| Compound | Symmetry | Method | Remark | Result |
|---|---|---|---|---|
| Tl2SrCeS4 | P2/m | r2SCAN+rVV10 | - | calculated direct gap Eg^dir 0.48 eV; calculated SOC-corrected band gap 0.28 eV |
| HfH₂S | No. 160 | r2SCAN shifted to the HSE06 gap | - | refractive index perpendicular to the c axis at 589 nm 3.02; real part of the refractive index for E ∥ c at 589 nm 3.37 |
| Zn₃RhMg₂ | No. 166 | DFT-r2SCAN | metallic, and in good metals electrons carry most of the heat | B/G 1.84; longitudinal elastic wave velocity (vl) 5.33 km s⁻¹; S-wave velocity VS 2.99 km s⁻¹; mean acoustic wave velocity 3.33 km s⁻¹; characteristic Debye temperature Θ 397 K; lower limit of lattice thermal conductivity 1.0 W m⁻¹ K⁻¹ |
| Fe₁₀ZrB₃ | No. 225 | DFT-r2SCAN | - | net magnetic moment μ 1.66 μB per atom |
| GaPt₂Sb | No. 187 | DFT-r2SCAN | - | density of states at the Fermi energy 0.36 per eV per atom |
| Fe₂CuCsBr₈ | No. 12 | r2SCAN+U+rVV10 | - | E_above_hull 79 meV atom⁻¹; density 4.09 g/cm^3 |
| Ce₂TlK₃Se₆ | No. 12 | r2SCAN+rVV10 | - | E_above_hull 23 meV atom⁻¹; energy of cohesion 4.10 eV per atom; density 4.83 g/cm^3; ΔEf with SOC -1.592 eV per atom |
| RuV₂ | No. 63 | DFT-r2SCAN | - | real part of the dielectric function at 633 nm 7.3; imaginary part of the relative permittivity at 633 nm 38 |